Task: estimate the DFT-PBE result for the Au-Ga compound AuGa$_{2}$ (Fm-3m).
Answer: density of states within about 0.2 eV of the Fermi energy 0.325 states/eV per atom and avg. Fermi velocity v$_{F}$ 11.32 10⁵ m/s